DFT results

compound  symmetry  case  method  remark  result
B20 OsSi  -  -  PBE  without LO-TO splitting  highest phonon wavenumber at q = 0 (without LO–TO splitting) 469 1/cm
WTiMoS₆ (tungsten titanium molybdenum sulfide)  -  two-dimensional crystal, uniaxially strained in-plane by +0.5%, normal to a shortest lattice vector  optB86b-vdW  -  electron affinity χ 5.97 eV
rocksalt SrTe  -  -  PBEsol  -  volume 36.1 A^3/atom
NbTaSrLi₂O₇  P4/nmm  -  MACE-MPA-0 (machine-learned potential)  -  B0 120 GPa